First-principles data

r2SCAN+rVV10 predicts that the cubic ScF₃(110)/spinel ZnAl₂S₄(110) interface has a work of separation of 0.967 J/m2, a minimum distance across the interface d_min of 1.80 Å and an interfacial dipole energy of 0.630 eV.
r2SCAN+rVV10 gives the pyrite-type RuTe₂(111)/hexagonal BaAgP(0001) interface, fit 2 a work of separation of 1.16 J/m2, a minimum distance across the interface d_min of 3.30 Å and an interfacial dipole energy of 3.13 eV.
r2SCAN+rVV10 with HSE06 band edges predicts that Pm-3m RuAl(110) on P3221 SiO2(01-11) (remark: this method failed a lab check: a barrier's change between two metals on one substrate) has a φ_Bn of 3.44 eV and a φ_Bp of 4.42 eV.
r2SCAN+rVV10 gives the fcc Al(100)/tetragonal BaO₂(001) interface (remark: this method failed a lab check: work of separation) a work of separation of 5.20 J/m2.
r2SCAN+rVV10 gives the trigonal Pr₂O₃(0001)/cubic BP(110) interface, fit 3 a work of separation of 1.15 J/m2, a minimum distance across the interface d_min of 1.42 Å and an interfacial dipole energy of -1.53 eV.
r2SCAN+rVV10 gives the fcc Al(110)/orthorhombic W₂C(010) interface a work of separation of 4.03 J/m2, a minimum distance across the interface d_min of 2.04 Å and a work function of Al minus that of W₂C of -0.632 eV.
HSE06 with spin–orbit coupling predicts that Al0.1875Ga0.8125N/In0.25Al0.3125Ga0.4375N on Al0.1875Ga0.8125N(10−10) has an E_c(In₀.₂₅Al₀.₃₁₂₅Ga₀.₄₃₇₅N) - E_c(Al₀.₁₈₇₅Ga₀.₈₁₂₅N) of -0.497 eV, a calculated bandgap of Al₀.₁₈₇₅Ga₀.₈₁₂₅N of 3.62 eV and a calculated bandgap of In₀.₂₅Al₀.₃₁₂₅Ga₀.₄₃₇₅N of 3.04 eV.
r2SCAN+rVV10 with HSE06 band edges gives rhombohedral TlBiS₂(0001) grown on cubic InP(111)B an E_v(TlBiS₂) - E_v(InP) of -0.115 eV and an E_c(TlBiS₂) - E_c(InP) of -1.10 eV.
r2SCAN+rVV10 predicts that the hexagonal CrSb(101̄1)/orthorhombic ZrPtGe(001) interface has a work of separation of 2.71 J/m2, a minimum distance across the interface d_min of 2.61 Å and a work function of CrSb minus that of ZrPtGe of -1.03 eV.
r2SCAN+rVV10 with HSE06 band edges predicts that Au(001) on MgO(001) (rock salt structure) has a φ_Bn of 4.27 eV.
r2SCAN+rVV10 predicts that Pm-3m SrHg(110) on P63/m LaBr3(10-11) (remark: this method failed a lab check: work of separation) has a work of separation of 0.466 J/m2.
r2SCAN+rVV10 gives Pm-3m LaSn3(100) on P42/ncm AuBr(001) a minimum distance across the interface d_min of 2.86 Å and an interfacial dipole energy of -2.00 eV.
r2SCAN+rVV10 with HSE06 band edges gives I41md NbP(001) on P2/c NiWO4(010) (remark: this method failed a lab check: a barrier's change between two metals on one substrate) a φ_Bn of 0.526 eV and a φ_Bp of 3.36 eV.
r2SCAN+rVV10 gives the cubic LaH₂(110)/cubic RbCl(110) interface (remark: this method failed a lab check: work of separation) a work of separation of 0.422 J/m2.
r2SCAN+rVV10 with HSE06 band edges predicts that a fcc Cu(111) contact to orthorhombic Ag₃PS₄(100), fit 2 (remark: this method failed a lab check: a barrier's change between two metals on one substrate) has a φ_Bn of 0.714 eV and a φ_Bp of 1.58 eV.
r2SCAN+rVV10 gives the cubic Ge(110)/γ-AgI(110) interface a work of separation of 0.765 J/m2, a minimum distance across the interface d_min of 2.54 Å and an interfacial dipole energy of -0.267 eV.
r2SCAN predicts that Mo₅Nb₃ [P4/mmm] has a net spin moment of 0.00 μ_B/atom.
HSE06 with spin–orbit coupling gives Ge/Al0.6875Ga0.3125P0.625Sb0.375 on Ge(110) (remark: this method failed a lab check: barrier for electrons) an E_c(Al₀.₆₈₇₅Ga₀.₃₁₂₅P₀.₆₂₅Sb₀.₃₇₅) - E_c(Ge) of -0.00771 eV.
r2SCAN gives Cd3Te2S [Cc] a K_0 of 46 GPa.
r2SCAN+rVV10 predicts that the cubic SrSe(100)/orthorhombic PtF₄(010) interface has a minimum distance across the interface d_min of 2.28 Å.
HSE06 with spin–orbit coupling predicts that ZnSe0.125Te0.875/Cd0.5625Mg0.4375S0.1875Se0.8125 on InP(001) has an E_c(Cd₀.₅₆₂₅Mg₀.₄₃₇₅S₀.₁₈₇₅Se₀.₈₁₂₅) - E_c(ZnSe₀.₁₂₅Te₀.₈₇₅) of -0.893 eV, an E_v(ZnSe₀.₁₂₅Te₀.₈₇₅) - E_v(Cd₀.₅₆₂₅Mg₀.₄₃₇₅S₀.₁₈₇₅Se₀.₈₁₂₅) of 1.27 eV, a calculated bandgap of ZnSe₀.₁₂₅Te₀.₈₇₅ of 1.92 eV and a calculated bandgap of Cd₀.₅₆₂₅Mg₀.₄₃₇₅S₀.₁₈₇₅Se₀.₈₁₂₅ of 2.30 eV.
r2SCAN+rVV10 with HSE06 band edges gives Fm-3m Na2Se(110) on Fddd InOF(011) an E_v(Na₂Se) - E_v(InOF) of 1.73 eV and an E_c(Na₂Se) - E_c(InOF) of 1.53 eV.
r2SCAN+rVV10 with HSE06 band edges predicts that Pnma Sr2Ge(001) on Pnna SnWO4(010) has an E_v(Sr₂Ge) - E_v(SnWO₄) of 1.60 eV and an E_c(Sr₂Ge) - E_c(SnWO₄) of 0.606 eV.
r2SCAN+rVV10 with HSE06 band edges predicts that tetragonal BiOI(001) grown on monoclinic TaON(111) has an E_v(BiOI) - E_v(TaON) of 0.212 eV and an E_c(BiOI) - E_c(TaON) of -0.854 eV.